## rhodium metal (space group Cm)
DFT (PBEsol) results
formation energy: 0.10 eV/atom

## Hf10CuC8S4 (space group P2/m)
r2SCAN meta-GGA results
formation energy: -1.20 eV/atom